With r²SCAN+rVV10, we obtain for KPuCl6 in C2/m a mean Bader charge (K) of 0.91 e, a mean Bader charge (Pu) of 2.26 e and a mean Bader charge (Cl) of -0.53 e. Calculations on Ga3Na5F14 in #14 with r2SCAN meta-GGA yield an electrons per atom (filled shells, Ga 4s) of 0.4, a band centre from the valence band top (filled shells, Ga 4s) of -5.08 eV, an electrons per atom (filled shells, Ga 4p) of 0.6, a band centre from the valence band top (filled shells, Ga 4p) of -3.02 eV, an electrons per atom (filled shells, F 2p) of 5.7 and a band centre from the valence band top (filled shells, F 2p) of -1.45 eV.